DFT results

| crystal | system | functional | remark | net number of Ir atoms deposited per unit area per cycle at 100 °C [atoms/nm²] | net number of Ir atoms deposited per unit area per cycle at 200 °C [atoms/nm²] | net number of Ir atoms deposited per unit area per cycle at 300 °C [atoms/nm²] | net number of Ir atoms deposited per unit area per cycle at 400 °C [atoms/nm²] |
|---|---|---|---|---|---|---|---|
| CpIr(CO)2/purge/CH3CH2OH/purge sequence for thermal Ir ALD on Ir(111) | doses: 10 Pa for 2 s then 100 Pa for 10 s, with 5 s purges | a mean-field microkinetic model on rev-vdW-DF2 (worse than guessing on published processes) | this model missed its lab check; the precursor already loosens a ligand as it lands; the model has no sink for the precursor's carbon, so any that stays limits growth; no growth of Ir, with solid C favoured; that may be false, as this functional puts deposition too far uphill | 0.00 | 0.00 | 0.00 | 0.00 |